compound; symmetry; theory; magnetic moment [μB per atom]
YPd3Pt2; No. 191; GGA-PBE; 0.00
Li2MgSnTe4; No. 82; r²SCAN+rVV10; 0.00
Rb2ScInO4; No. 82; r²SCAN; 0.00
LiSb(CO3)2; No. 148; r²SCAN; 0.00
Rb2Ge2O5; No. 155; r²SCAN; 0.00
cesium trifluorostannate (CsSnF3); No. 9; r²SCAN+rVV10; 0.00
PbCd2O4; No. 55; r²SCAN; 0.00
Ca2ZnSn3; No. 194; r²SCAN; 0.00
YZnAl; P-3m1; r²SCAN; 0.00
MgHf2RuRh2; No. 123; GGA-PBEsol; 0.00
disodium selenate (Na2SeO4); No. 70; r²SCAN+rVV10; 0.00
YGeBi; No. 63; r²SCAN+rVV10; 0.00